manganese germanide Mn2Ge (space group #194) by r²SCAN -> formation energy per atom -0.15 eV per atom
LiCaCuGeSe4 (space group I-4) by r²SCAN -> formation energy per atom -0.98 eV per atom
potassium molybdenum oxide KMo3O8 (space group #15) by r2SCAN+U -> formation energy per atom -2.06 eV per atom
SbAs (space group #166) by r2SCAN+rVV10 -> formation energy per atom 0.00 eV per atom